hexagonal GaHf2CN5 (space group No. 187) | r2SCAN | energy separation to the next conduction band at the CBM: 1.31 eV | smallest energy separation to the next band among states near the valence band maximum: 0.84 eV | effective hole mass mh* along the direction of smallest mass: 1.51 m0 | hole effective mass in the heaviest direction: 1.51 m0 | magnitude of the exchange splitting of the valence band edge: 0.00 eV | separation ΔE between the top valence band and the next lower band at the hole band edge: 0.97 eV
tetragonal ThOBr (space group No. 129) | r2SCAN+rVV10 | Ep,mid/Ep,max of the three principal plasma energies: 1 | solar absorptance of a flat surface: 71 % | daylight transmittance at a film thickness of 10 nm: 73 % | −ε1/ε2 at 633 nm: 0.00 | R(633 nm): 17 % | variation of reflectance R with polarisation at 633 nm: 8 points